| Formula | Space group | Case | experiment | Theory | Remark | Surface energy σ [J/m²] |
|---|---|---|---|---|---|---|
| rhombohedral Mg2Mn3O8 (01-12) | R-3m | - | - | r2SCAN | - | 1.11 |
| orthorhombic CdPo (3 0 1) | Pnnm | - | - | r2SCAN | - | 0.17 |
| tetragonal Au2Bi2Cs2Sr (1 0 3) | I4_1/amd | - | - | r²SCAN+rVV10 | perhaps lowered by a distortion | 0.33 |
| Rb4Ba6Ni5Ir5O30 | R-3m | (10-11) surface | - | r2SCAN | - | 0.69 |
| trigonal NaNiO2 (02-21) | P3_121 | - | - | r2SCAN | may be polar | 0.96 |
| orthorhombic MnRhSi (1 0 1) | Pnma | - | - | r2SCAN | - | 1.73 |
| Th3Sb3As | R3c | (13-41) surface | - | r²SCAN+rVV10 | may be polar | 1.21 |
| chalcopyrite-type Sb2SnZn (0 0 1) | - | - | - | r²SCAN+rVV10 | - | 0.74 |
| tetragonal Co4V (2 3 1) | I4/m | - | - | r2SCAN | - | 2.67 |
| Ba3TeS2 | Pnma | (001) surface | - | r2SCAN | - | 0.28 |
| monoclinic CrFe4Mn3Ti3Zr (0 1 1) | Pm | - | - | r2SCAN | - | 2.47 |
| CsRb2AuPb3Sn | Pmn21 | (101) surface | - | r²SCAN+rVV10 | - | 0.30 |
| tetragonal MgNi3Pd4 (1 0 0) | P4/mmm | - | - | r2SCAN | - | 1.75 |
| cubic TiW7 (3 1 0) | Im-3m | - | - | r2SCAN | - | 3.87 |
| trigonal GaMnRh (11-20) | P3m1 | - | - | r2SCAN | - | 1.49 |
| cubic O2Ti (2 1 0) | Pn-3m | - | O2Ti (rutile, P42/mnm): mean surface energy 2.2 J/m² (surface enthalpy) | r2SCAN | - | 0.65 |
| rhombohedral Pd3S2Sn2 (10-14) | R-3m | - | - | r²SCAN+rVV10 | - | 0.82 |
| tetragonal BaCdClSb (2 0 1) | P4/nmm | - | - | r2SCAN | - | 0.44 |
| orthorhombic B4ScTa (1 0 2) | Immm | - | - | r2SCAN | - | 3.12 |
| trigonal AcAgAsBiMg (01-13) | P3m1 | - | - | r²SCAN+rVV10 | - | 0.76 |
| trigonal BaBiIn2Sb (10-10) | P-3m1 | - | - | r²SCAN+rVV10 | - | 0.57 |
| monoclinic As2Rb6S4Se3Te (0 1 0) | Cm | - | - | r2SCAN | - | 0.25 |
| hexagonal C3Fe2GaTi2 (10-10) | P6_3/mmc | no spin | - | PBEsol | - | 2.15 |
| Ta24Os5Au3 | P4/mmm | (103) surface | - | r2SCAN | - | 2.74 |